Calculated properties

crystal	space group	system	method	remark	density of states within about 0.4 eV of the Fermi energy [states/eV per atom]
La2Cu6P3	No. 157	neutral Cu vacancy defect (10-fold site), 33-atom cell	HSE12	-	0.290
Ti2ZrRh3	No. 123	-	HSE12	-	0.506
Ag5Al3	No. 160	-	OFR2	doubtful	0.281
Ta3WCu4Al4	No. 8	-	rev-vdW-DF2	-	0.419